Simulation summary

We ran r²SCAN on the recoil ejection of F from the surface of Si(100)-2×1 fully covered by F-Si-Si-F dimers (kick 25° from the outward normal at a random open azimuth to the F atom, which has 1 F-Si bond to the surface and is outermost, 1.18 nm² cell at 0 K) (remark: this method missed its lab check on differences between elements' cohesive energies) and found that its single-point removal energy of neutral F with no geometry optimization is 5.72 eV.
We ran RPBE on r2SCAN geometries on the recoil ejection of F from the surface of Si0.5Ge0.5(100)-(2×1), with one H on each dimer atom, then modified (H replaced by F: 3.3 per nm²) (kick along the outward normal to the F atom, which has 1 F-Si bond to the surface and is outermost, 1.22 nm² cell at 0 K) (remark: not checked against measurements) and found that its single-point removal energy of neutral F with no geometry optimization is 5.60 eV.
When the recoil ejection of H from the surface of α-cristobalite SiO2(101) with 4.9 Si-H per nm² (kick along the outward normal to the H atom, which has 1 H-Si bond to the surface and is outermost, 1.63 nm² cell at 0 K) is calculated with r²SCAN (remark: not checked against measurements), the single-point removal energy of neutral H with no geometry optimization is 4.29 eV.